Calculated properties

Formula & System & Functional & Remark & Core-level Ta 4f7/2 binding-energy shift (relative to the substrate's own line) [eV] \\
\hline
structurally distorted (100)-oriented cubic TaN with a bare surface & surface Ta atom (bonded to 5 N, and to Cl of the adsorbate; 0.6 Å below the adsorbate-free surface's top heavy atom; one of 2 alike) beside reacted SiH2Cl2 (split into ClH2Si (on Ta) and Cl (on Ta)), coverage 0.65 per nm² & PBEsol ΔSCF on r2SCAN+rVV10 geometries & its lab check passed, but had no case like this; the thin slab distorts; the surface is metastable, as it has a lower form; the slab is probably too thin, so it may be 0.4 eV off; other products may be lower & -0.11 \\